diamond (C), Sn–vacancy defect pair (Sn$_{C}$–V$_{C}$), charge 0, spin 1, about D3d symmetry, nucleus: C with 4 C at 1.54 to 1.55 Å, 2.41 Å from the atom with the most spin, mean of 6 alike | r²SCAN on HSE06 geometries (remark: in a test radical the isotropic part was over 25% off the all-electron value) | carbon-13 contact hyperfine coupling: 7.21 MHz | axial component b of the carbon-13 hyperfine tensor (A∥ = a + 2b): 1.31 MHz
3C-SiC (F-43m), B on C's site next to B on C's site, 3C polytype, charge +1, spin 1/2, about Cs symmetry, nucleus: C with 4 Si at 1.85 to 1.89 Å, 3.01 Å from the atom with the most spin | DD-PBE0 on HSE06 geometries (remark: probably depends on the cell's size) | carbon-13 contact hyperfine coupling: 4.41 MHz | axial component b of the carbon-13 hyperfine tensor (A∥ = a + 2b): 3.67 MHz | site spin magnetisation (Voronoi-cell integration): 0.035 electrons